r²SCAN gives Ta2Si3As (No. 129) a ΔE_f of -0.4 eV per atom.
r²SCAN predicts that Sc2Hf3C4N (No. 166) has a ΔE_f of -1.2 eV per atom.
r²SCAN gives Nb4MoC5 (No. 87) a ΔE_f of -0.5 eV per atom.
r²SCAN gives In(SeH)Se (Cc) a ΔE_f of -0.4 eV per atom.